Relaxed structures from a DFT study of Ti on Ga's site at the Ga core of the 30° Shockley partial in GaAs (F-43m)

They can include metastable forms and reference structures, such as a clean host or a free molecule. Learned potentials proposed many of the starting structures, and made any amorphous part.

The defect in the dipole's cell (As288Ga287Ti, net moment 1 μB), relaxed in r2SCAN:
576
Lattice="21.4436 -19.6645 0.9696 20.3312 19.6645 -0.8532 0 0 16.0337" pbc="T T T"
As 12.494 9.409 -0.368
Ga 28.723 10.223 -0.283
As 17.197 6.132 -0.187
As 24.152 6.12 -0.153
Ga 19.517 6.941 -0.153
Ga 26.458 6.935 -0.204
As 19.489 9.394 -0.165
As 26.426 9.386 -0.207
Ga 14.831 10.216 -0.237
Ga 21.806 10.206 -0.157
As 14.857 12.675 -0.216
Ga 17.262 3.682 -0.122
Ga 24.219 3.668 -0.1
As 21.806 12.661 -0.12
Ga 17.188 13.488 -0.131
Ga 24.116 13.477 -0.148
As 24.14 15.931 -0.072
As 17.259 15.944 -0.033
Ga 19.587 16.778 -0.015
As 12.97 -0.456 0.141
Ga 15.215 0.414 0.05
Ga 26.854 -2.86 0.222
As 31.559 -3.61 0.299
Ga 12.988 -2.917 0.288
Ga 10.73 -6.306 0.473
Ga 31.59 -6.084 0.466
As 10.758 -3.896 0.478
As 8.392 -7.008 0.599
Ga 6.102 -2.901 0.723
Ti 33.926 -2.775 0.848
As 6.142 -0.426 0.862
Ga 3.904 0.443 0.97
As 41.227 -0.423 1.108
Ga 38.937 0.414 1.174
As 4.221 2.886 1.207
Ga 6.583 3.688 1.268
As 34.219 -0.334 1.386
As 6.638 6.146 1.367
Ga 34.492 3.753 1.516
As 34.528 6.194 1.543
Ga 8.984 6.933 1.553
Ga 11.33 10.267 1.605
As 11.428 2.81 1.681
As 32.19 3.008 1.683
As 13.69 6.132 1.716
Ga 29.908 6.995 1.676
As 29.891 9.435 1.697
As 9.584 -0.621 1.764
Ga 13.744 3.676 1.794
Ga 27.681 3.676 1.85
As 27.623 6.133 1.791
Ga 16.018 6.946 1.802
As 16.002 9.402 1.78
As 22.962 9.388 1.843
Ga 18.328 10.213 1.837
Ga 25.271 10.2 1.806
As 25.264 12.652 1.838
As 30.066 -0.401 1.948
As 18.433 2.856 1.906
As 25.383 2.853 1.907
Ga 20.746 3.67 1.917
As 20.681 6.122 1.859
Ga 22.993 6.935 1.852
As 18.342 12.669 1.875
Ga 20.662 13.488 1.895
As 23.219 -0.421 2.042
Ga 25.521 0.4 2.003
As 20.715 15.944 1.982
Ga 23.029 16.774 1.962
As 16.278 -0.415 2.111
Ga 11.767 0.397 2.074
Ga 18.576 0.408 2.066
As 18.731 -16.785 2.218
Ga 21.043 -15.956 2.182
As 21.041 -3.686 2.186
Ga 16.409 -2.868 2.215
Ga 23.353 -2.871 2.185
As 21.107 -13.501 2.255
Ga 16.499 -12.666 2.318
Ga 23.427 -12.684 2.263
As 16.502 -10.216 2.338
As 23.449 -10.227 2.288
Ga 18.811 -9.404 2.292
Ga 25.773 -9.414 2.329
As 18.788 -6.952 2.273
As 25.766 -6.957 2.3
Ga 21.1 -6.138 2.254
As 14.116 -3.704 2.307
As 28.051 -3.68 2.27
Ga 30.374 -2.82 2.285
Ga 14.155 -6.158 2.353
Ga 28.092 -6.137 2.367
Ga 9.557 -3.01 2.409
Ga 32.184 0.68 2.415
As 30.451 -10.255 2.476
Ga 11.876 -9.44 2.471
As 11.861 -6.998 2.498
As 32.792 -6.918 2.511
Ga 7.234 -6.201 2.618
Ga 35.137 -6.122 2.738
As 7.252 -3.757 2.672
Ga 7.496 0.415 2.748
As 35.24 -3.651 2.838
Ga 37.582 -2.884 2.969
As 2.837 -0.425 2.98
Ga 0.553 0.422 3.043
As 37.8 -0.426 3.168
Ga 35.539 0.437 3.323
As 7.797 2.829 3.26
As 35.628 2.904 3.489
Ga 10.171 3.589 3.607
As 10.165 6.075 3.59
Ga 33.379 6.992 3.568
As 12.494 9.413 3.638
Ga 31.083 3.852 3.7
As 31.05 6.266 3.686
Ga 12.494 6.937 3.693
Ga 28.736 10.223 3.722
As 14.927 2.855 3.842
As 28.843 2.859 3.842
As 17.191 6.125 3.822
Ga 26.466 6.946 3.801
As 19.491 9.393 3.843
As 26.433 9.398 3.799
Ga 14.826 10.23 3.766
As 14.845 12.696 3.79
As 21.918 2.852 3.93
Ga 17.254 3.671 3.89
Ga 24.221 3.669 3.906
As 24.16 6.123 3.853
Ga 19.513 6.938 3.856
Ga 21.809 10.209 3.851
As 21.818 12.666 3.886
Ga 17.183 13.492 3.88
Ga 24.132 13.486 3.86
As 24.184 15.946 3.934
As 26.632 -0.423 4.049
Ga 22.062 0.402 4.037
Ga 28.92 0.377 3.97
As 17.262 15.946 3.997
Ga 19.582 16.776 4.009
As 19.767 -0.418 4.059
Ga 15.057 0.411 4.084
As 22.186 -16.781 4.179
Ga 24.515 -15.951 4.188
Ga 17.595 -15.946 4.245
As 17.577 -3.69 4.215
As 24.532 -3.691 4.211
Ga 19.878 -2.869 4.181
Ga 26.851 -2.867 4.241
As 12.733 -0.435 4.197
As 17.645 -13.492 4.306
As 24.586 -13.496 4.27
Ga 19.955 -12.676 4.268
Ga 26.918 -12.683 4.33
As 19.967 -10.221 4.294
As 26.952 -10.221 4.347
Ga 22.283 -9.408 4.289
As 15.327 -6.962 4.342
As 22.266 -6.954 4.268
Ga 17.63 -6.141 4.279
Ga 24.586 -6.144 4.289
Ga 12.94 -2.884 4.3
As 13.049 -10.238 4.443
Ga 15.349 -9.41 4.355
As 29.302 -6.929 4.397
As 31.678 -3.574 4.371
Ga 29.287 -9.403 4.452
Ga 10.671 -6.142 4.49
Ga 31.634 -6.058 4.483
As 10.637 -3.662 4.502
As 8.384 -6.993 4.607
Ga 6.172 -2.902 4.725
As 6.418 -0.438 4.82
Ga 34.07 -2.841 4.851
Ga 4.093 0.417 4.942
Ga 32.255 0.66 4.894
As 41.163 -0.423 5.138
Ga 38.878 0.421 5.218
As 4.25 2.874 5.205
As 34.379 -0.424 5.304
Ga 6.598 3.679 5.261
As 6.648 6.14 5.364
Ga 34.509 3.772 5.512
As 34.534 6.208 5.557
Ga 8.988 6.933 5.554
Ga 11.329 10.261 5.616
As 11.386 2.787 5.712
As 32.229 2.988 5.653
As 13.677 6.116 5.728
Ga 29.902 7.006 5.716
As 29.889 9.443 5.719
Ga 13.723 3.652 5.811
Ga 27.672 3.681 5.828
As 27.617 6.137 5.8
Ga 16.009 6.939 5.807
As 15.997 9.399 5.781
Ga 18.326 10.208 5.843
Ga 25.27 10.196 5.815
As 30.238 -0.351 5.947
As 18.439 2.856 5.911
As 25.376 2.854 5.916
Ga 20.75 3.67 5.923
As 20.683 6.122 5.865
Ga 22.995 6.933 5.856
As 22.961 9.386 5.85
As 25.258 12.646 5.852
As 18.344 12.664 5.878
Ga 20.665 13.485 5.899
Ga 18.594 0.407 6.036
Ga 25.485 0.4 6.04
As 20.729 15.941 5.987
Ga 23.041 16.78 5.959
As 16.302 -0.421 6.057
As 23.194 -0.423 6.069
As 18.723 -16.781 6.235
Ga 21.038 -15.952 6.196
As 21.039 -3.686 6.2
Ga 16.409 -2.873 6.207
Ga 23.351 -2.873 6.196
As 21.105 -13.497 6.266
Ga 16.506 -12.661 6.327
Ga 23.424 -12.674 6.273
As 23.452 -10.219 6.296
Ga 18.813 -9.402 6.304
Ga 25.778 -9.405 6.339
As 18.787 -6.95 6.287
As 25.777 -6.946 6.307
Ga 14.16 -6.161 6.347
Ga 21.099 -6.138 6.266
As 14.118 -3.709 6.285
As 28.081 -3.658 6.274
Ga 30.412 -2.785 6.295
Ga 11.626 0.385 6.271
As 16.504 -10.212 6.352
Ga 11.876 -9.443 6.446
As 11.864 -7.002 6.439
Ga 28.106 -6.119 6.373
As 30.452 -10.256 6.483
As 32.791 -6.927 6.532
Ga 7.228 -6.214 6.637
Ga 9.524 -3.008 6.628
As 7.226 -3.774 6.719
Ga 35.131 -6.143 6.767
As 35.183 -3.684 6.885
As 2.876 -0.417 6.92
Ga 7.352 0.435 6.949
Ga 37.535 -2.875 6.969
Ga 0.586 0.422 7.002
As 37.712 -0.415 7.214
As 9.517 -0.615 7.257
As 7.759 2.854 7.288
Ga 35.417 0.448 7.358
As 35.603 2.906 7.498
Ga 10.149 3.605 7.629
As 10.155 6.084 7.601
Ga 33.369 7 7.58
As 12.495 9.408 7.647
Ga 31.084 3.733 7.688
As 31.068 6.185 7.686
Ga 12.489 6.936 7.702
Ga 28.723 10.223 7.735
As 14.948 2.853 7.848
As 28.813 2.885 7.841
As 17.197 6.131 7.825
Ga 26.457 6.935 7.812
As 26.427 9.386 7.809
Ga 14.83 10.215 7.776
As 14.856 12.676 7.801
Ga 28.998 0.44 7.913
As 21.913 2.85 7.941
Ga 17.262 3.681 7.893
Ga 24.218 3.669 7.915
As 24.151 6.121 7.863
Ga 19.517 6.94 7.863
As 19.49 9.393 7.851
Ga 21.807 10.205 7.859
As 21.807 12.66 7.897
Ga 17.188 13.488 7.885
Ga 24.116 13.476 7.869
As 24.143 15.93 7.949
As 26.698 -0.41 8.028
As 17.254 15.943 7.982
Ga 19.585 16.778 8.006
As 19.723 -0.416 8.076
Ga 15.215 0.414 8.067
Ga 22.025 0.399 8.055
As 22.196 -16.782 8.18
Ga 24.524 -15.954 8.186
As 17.558 -3.685 8.225
As 24.541 -3.685 8.216
Ga 19.862 -2.867 8.188
Ga 26.862 -2.859 8.238
As 12.97 -0.456 8.158
Ga 17.582 -15.955 8.259
As 17.64 -13.498 8.318
As 24.589 -13.499 8.27
Ga 19.951 -12.68 8.279
Ga 26.923 -12.694 8.332
As 19.969 -10.225 8.303
Ga 22.285 -9.408 8.298
As 22.271 -6.953 8.275
Ga 17.617 -6.138 8.289
Ga 24.591 -6.139 8.294
Ga 12.988 -2.917 8.305
As 26.952 -10.23 8.353
Ga 15.337 -9.409 8.365
As 15.311 -6.958 8.354
As 29.295 -6.935 8.407
As 31.644 -3.584 8.396
As 13.027 -10.216 8.454
Ga 29.285 -9.409 8.46
Ga 10.73 -6.306 8.49
Ga 31.624 -6.066 8.499
As 10.758 -3.896 8.495
As 8.392 -7.008 8.616
Ga 6.104 -2.901 8.742
Ga 33.999 -2.807 8.878
As 6.142 -0.427 8.879
Ga 3.905 0.443 8.989
As 41.226 -0.423 9.124
Ga 38.935 0.411 9.19
As 4.221 2.885 9.225
As 34.167 -0.369 9.315
Ga 6.582 3.687 9.285
As 6.637 6.144 9.384
Ga 34.489 3.746 9.538
As 34.526 6.189 9.562
Ga 8.982 6.93 9.57
Ga 11.328 10.253 9.625
As 11.428 2.809 9.697
As 32.19 2.992 9.701
As 13.69 6.13 9.732
Ga 29.907 6.996 9.696
As 29.891 9.436 9.716
As 9.584 -0.622 9.783
Ga 13.743 3.674 9.81
As 27.621 6.134 9.809
Ga 16.02 6.94 9.815
As 16.004 9.394 9.79
Ga 25.271 10.2 9.823
As 18.433 2.857 9.923
As 25.38 2.855 9.924
Ga 20.746 3.67 9.933
Ga 27.677 3.678 9.866
As 20.68 6.122 9.876
Ga 22.993 6.934 9.869
As 22.962 9.387 9.86
Ga 18.328 10.211 9.853
As 18.341 12.668 9.891
As 25.264 12.651 9.855
Ga 20.661 13.485 9.912
As 30.042 -0.407 9.969
Ga 25.515 0.402 10.018
As 20.711 15.941 10.001
Ga 23.027 16.773 9.981
As 16.278 -0.415 10.127
As 23.215 -0.421 10.058
Ga 11.767 0.396 10.091
Ga 18.576 0.408 10.082
As 18.731 -16.789 10.237
Ga 21.042 -15.958 10.2
As 21.036 -3.687 10.199
Ga 16.409 -2.867 10.232
Ga 23.346 -2.872 10.194
As 21.106 -13.503 10.272
Ga 16.497 -12.669 10.336
Ga 23.426 -12.685 10.279
As 23.448 -10.229 10.305
Ga 18.809 -9.406 10.309
Ga 25.773 -9.415 10.345
As 18.786 -6.954 10.289
As 25.765 -6.959 10.315
Ga 21.098 -6.139 10.269
As 14.116 -3.704 10.324
As 28.047 -3.68 10.286
Ga 30.369 -2.822 10.321
As 16.501 -10.219 10.356
Ga 14.155 -6.157 10.371
Ga 28.09 -6.136 10.383
Ga 9.559 -3.01 10.427
Ga 32.171 0.651 10.402
As 30.449 -10.259 10.494
Ga 11.875 -9.439 10.49
As 11.861 -6.997 10.517
As 32.791 -6.937 10.539
Ga 7.234 -6.201 10.635
As 7.254 -3.757 10.691
Ga 35.134 -6.155 10.764
Ga 7.496 0.414 10.765
As 35.187 -3.697 10.857
Ga 37.543 -2.892 10.965
As 2.834 -0.426 10.997
Ga 0.55 0.419 11.061
As 37.788 -0.439 11.176
Ga 35.503 0.359 11.289
As 7.797 2.827 11.277
As 35.615 2.851 11.492
Ga 10.17 3.586 11.623
As 10.163 6.07 11.607
Ga 33.378 6.987 11.586
Ga 31.083 3.842 11.715
As 31.05 6.258 11.703
Ga 12.492 6.928 11.71
As 12.494 9.401 11.657
Ga 28.736 10.224 11.74
As 17.19 6.124 11.838
Ga 26.464 6.946 11.819
As 26.432 9.398 11.817
Ga 14.83 10.203 11.781
As 14.853 12.659 11.8
As 14.927 2.854 11.859
As 21.917 2.852 11.947
As 28.838 2.861 11.857
Ga 17.254 3.671 11.908
Ga 24.22 3.669 11.923
As 24.159 6.123 11.871
Ga 19.513 6.937 11.873
As 19.491 9.392 11.86
Ga 21.808 10.208 11.868
As 21.818 12.665 11.903
Ga 17.179 13.483 11.899
Ga 24.131 13.486 11.876
Ga 28.906 0.381 11.99
As 17.231 15.939 12.002
As 24.184 15.945 11.951
Ga 19.561 16.773 12.02
As 19.766 -0.418 12.076
As 26.62 -0.423 12.064
Ga 15.057 0.41 12.102
Ga 22.061 0.401 12.055
As 22.184 -16.784 12.197
Ga 24.513 -15.953 12.205
As 17.576 -3.69 12.232
As 24.511 -3.696 12.221
Ga 19.877 -2.87 12.197
Ga 26.821 -2.869 12.242
As 12.733 -0.435 12.215
Ga 17.576 -15.967 12.259
As 17.637 -13.507 12.322
As 24.583 -13.499 12.287
Ga 19.947 -12.686 12.285
Ga 26.915 -12.687 12.347
As 19.962 -10.229 12.31
Ga 22.278 -9.414 12.305
As 22.259 -6.96 12.283
Ga 17.63 -6.142 12.296
Ga 24.579 -6.149 12.302
Ga 12.941 -2.884 12.317
As 26.948 -10.226 12.363
Ga 15.348 -9.412 12.372
As 15.327 -6.964 12.359
As 29.294 -6.938 12.413
As 31.649 -3.588 12.398
As 13.049 -10.241 12.46
Ga 29.282 -9.41 12.47
Ga 10.671 -6.141 12.508
Ga 31.625 -6.07 12.503
As 10.638 -3.661 12.52
As 8.384 -6.993 12.624
Ga 6.171 -2.902 12.742
As 6.417 -0.438 12.837
Ga 34.037 -2.861 12.872
Ga 32.252 0.634 12.887
Ga 4.091 0.416 12.959
As 41.153 -0.427 13.153
Ga 38.864 0.411 13.231
As 4.249 2.872 13.222
As 34.376 -0.445 13.323
Ga 6.596 3.676 13.278
As 6.646 6.136 13.38
Ga 34.507 3.747 13.515
As 34.533 6.189 13.569
Ga 8.986 6.927 13.57
Ga 11.325 10.251 13.632
As 11.385 2.786 13.729
As 32.225 2.964 13.663
As 13.677 6.114 13.747
Ga 29.902 7.004 13.731
As 29.889 9.441 13.735
Ga 13.723 3.651 13.829
Ga 27.67 3.682 13.845
As 27.617 6.137 13.817
Ga 16.01 6.935 13.827
As 15.998 9.393 13.803
Ga 25.27 10.196 13.833
As 18.439 2.856 13.929
As 25.375 2.853 13.934
Ga 20.75 3.67 13.941
As 20.682 6.122 13.883
Ga 22.994 6.933 13.874
As 22.96 9.385 13.868
Ga 18.325 10.206 13.86
As 25.258 12.646 13.869
As 18.344 12.663 13.896
Ga 20.664 13.485 13.915
As 30.227 -0.363 13.953
As 20.721 15.941 13.996
Ga 23.036 16.78 13.972
As 16.303 -0.421 14.075
As 23.192 -0.424 14.087
Ga 18.594 0.407 14.054
Ga 25.483 0.4 14.06
As 18.715 -16.79 14.249
Ga 21.03 -15.958 14.211
As 21.036 -3.688 14.217
Ga 16.41 -2.873 14.225
Ga 23.346 -2.874 14.213
As 21.099 -13.502 14.282
Ga 16.502 -12.668 14.341
Ga 23.418 -12.68 14.289
As 23.445 -10.225 14.313
Ga 18.81 -9.406 14.32
As 18.785 -6.954 14.304
As 25.763 -6.956 14.322
Ga 21.096 -6.141 14.283
As 14.119 -3.709 14.302
As 28.025 -3.672 14.27
Ga 30.331 -2.805 14.287
Ga 11.626 0.385 14.288
As 16.502 -10.218 14.368
Ga 25.771 -9.413 14.354
Ga 14.16 -6.162 14.364
Ga 28.089 -6.131 14.383
As 30.448 -10.264 14.499
Ga 11.876 -9.444 14.463
As 11.864 -7.003 14.456
As 32.785 -6.942 14.546
Ga 9.524 -3.008 14.645
Ga 7.228 -6.214 14.654
As 7.226 -3.774 14.735
Ga 35.138 -6.18 14.763
As 35.17 -3.738 14.888
As 2.872 -0.417 14.936
Ga 37.522 -2.887 14.99
Ga 0.581 0.42 15.016
Ga 7.351 0.435 14.966
As 37.709 -0.424 15.233
As 9.517 -0.615 15.275
As 7.759 2.854 15.306
Ga 35.416 0.433 15.391
As 35.6 2.899 15.511
Ga 10.149 3.605 15.646
As 10.155 6.084 15.618
Ga 33.371 6.995 15.591
Ga 31.084 3.728 15.696
As 31.07 6.181 15.699
Ga 12.489 6.936 15.72
Ga 29.006 0.437 15.927
As 14.949 2.853 15.866
As 28.814 2.882 15.856
As 26.703 -0.411 16.045
As 21.913 2.85 15.959
As 19.723 -0.417 16.095
Ga 22.026 0.398 16.074
As 22.193 -16.785 16.195
Ga 24.521 -15.957 16.202
As 17.56 -3.686 16.243
As 24.535 -3.686 16.236
Ga 19.864 -2.868 16.208
Ga 17.578 -15.958 16.274
As 17.638 -13.501 16.333
As 24.585 -13.503 16.286
Ga 19.949 -12.682 16.296
Ga 26.919 -12.7 16.349
As 19.967 -10.226 16.319
Ga 22.283 -9.41 16.315
As 22.269 -6.955 16.293
Ga 17.618 -6.139 16.306
Ga 24.589 -6.141 16.312
As 26.944 -10.238 16.369
Ga 15.337 -9.411 16.38
As 15.311 -6.959 16.37
As 29.272 -6.956 16.419
As 13.028 -10.22 16.468
Ga 29.275 -9.424 16.476
